compound, space group, case, functional, result
Fe2W5MoS8, P1, -, PBEsol, mean atomic volume 16 Å³/atom
La2LiO3H, Immm, "(010) facet, 7.5 Å thick film", BLYP, IP 4.3 eV
Ge3Cl8, P2_1/c, -, HSE06, electron effective mass m* 1.20 m_0
LaCu2SnSb, Cmme, "Zn substituting for Cu (5-fold site), 1 in 12", r2SCAN, ΔE_sub 0.5 eV